Computed values

tetragonal VIr, [110]–[001] shear strain: +3.6% | HSE06 hybrid DFT (remark: without LO-TO splitting) | highest optical phonon frequency at Γ 263 cm-1
Pt-Ta-Nb compound Pt₄Ta₃Nb (I4/mmm, No. 139), in the Pt₄NbV₃ lattice | PET-MAD-S 1.6 (machine-learned potential) (remark: without LO-TO splitting) | highest optical phonon frequency at Γ 281 cm-1
hafnium chromium nitride (Hf₂CrN) (P6₃/mmc, No. 194) | r2SCAN meta-GGA (remark: not the ground state; without LO-TO splitting) | highest optical phonon frequency at Γ 491 cm-1
VNi (Cmmm) | r2SCAN meta-GGA (remark: without LO-TO splitting) | highest optical phonon frequency at Γ 298 cm-1
scandium indium aluminum nitride (ScIn₃AlN₅) (R3m, No. 160), +2% uniaxial deformation along [1-100] | SevenNet-l3i5 (machine-learned potential) (remark: without LO-TO splitting) | highest optical phonon frequency at Γ 701 cm-1
Mg3Ti4Al (P4/mmm) | HSE06 hybrid DFT (remark: without LO-TO splitting) | highest optical phonon frequency at Γ 312 cm-1
VPd3 (Pm-3m), +2.25% uniaxial strain along [111], other dimensions held | DFT (PBEsol) (remark: not the ground state; without LO-TO splitting) | highest optical phonon frequency at Γ 222 cm-1
Ca₄BiTe₂Br (I4/mmm, No. 139), at 0.5 gigapascals | PBEsol0 (remark: without LO-TO splitting) | highest optical phonon frequency at Γ 191 cm-1
Pt2Mo-type MoNi₂ | HSE06 hybrid DFT (remark: without LO-TO splitting) | highest optical phonon frequency at Γ 265 cm-1
hafnium tin platinum sulfide (HfSn₂PtS₈) (C2/m, No. 12), biaxially strained by +3% in the (100) plane | DFT (PBEsol) (remark: without LO-TO splitting) | highest optical phonon frequency at Γ 329 cm-1
Sc3InO (Pm-3m) | DFT-LDA (remark: without LO-TO splitting) | highest optical phonon frequency at Γ 492 cm-1
ZrAuZn4 (P6/mmm) | PET-MAD-S 1.6 (machine-learned potential) (remark: without LO-TO splitting) | highest optical phonon frequency at Γ 232 cm-1